Calculated properties

a-InGaZnO4 (low density, 4.75 g/cc), Zn atom (bonded to 4 O at 1.89 to 2.11 Å), defect-free, quenched sample 4 / LAK on r2SCAN geometries (remark: such values missed their lab check; a learned potential made the glass) / nuclear quadrupole coupling constant C_Q of ⁶⁷Zn -31.1 MHz